Computed values

When Cl trapped at a vacancy of Ta in Ta2C (space group P-3m1) (Cl next to 3 Ta and 3 C) is calculated with DFT (r2SCAN), the shortest Cl-Ta distance is 2.45 Å, the shortest Cl-C distance is 2.83 Å and the distance of Cl from the nearest ideal Ta site (a vacated one) is 0.84 Å.